crystal, symmetry, theory, result
WMo2S2Se4, P3m1, DFT (LDA), calculated minimum direct energy gap 1.045 eV
InPdNiSrSi, "Pma2, no. 28", MACE-MPA-0 (machine-learned potential), B0 74 GPa
AlZn2LiO4, "I-42m, no. 121", MACE-MPA-0 (machine-learned potential), V/N 11.5 A^3/atom
TaTiN, P4/nmm, PET-OMat-S (machine-learned potential), isotropic shear modulus μ (Hill approximation) 92.92 GPa; Young's modulus E in the Hill approximation 241.5 GPa; second-order elastic constant C11 297.6 GPa; second-order elastic constant C12 140.7 GPa; second-order elastic constant C13 167.1 GPa; second-order elastic constant C33 264.2 GPa